{"compound": "OH-terminated amorphous SiO2 (4.1 OH nm⁻²)", "system": "band of the Si-O stretch of OH bonded to Si (mixed with the motion of the slab's own bonds; 2 modes per cell) at the reacting site after the step O-H* + Si(nPr)(OMe)3 → O-Si(nPr)(OMe)2* + MeOH, simulation cell of 1.5 nm²", "method": "rev-vdW-DF2", "remark": "one small patch, and a learned potential made the glass; the product may have lower forms", "average bond length for the stretching mode [Å]": 1.626}
{"compound": "Si(110) slab with H atoms on the remaining surface sites", "system": "band of the antisymmetric Si-H stretch of SiH3 bonded to Si (one mode per cell) at the reacting site after the step SiH3Cl(g) → SiH3* + Cl* (at two bonded surface atoms (bare Si and bare Si)), simulation cell of 1.3 nm²", "method": "r2SCAN+rVV10", "remark": "the product may have lower forms", "average bond length for the stretching mode [Å]": 1.485, "k∥ (Cartesian, interatomic, along the bond) [eV/Å²]": 16.6}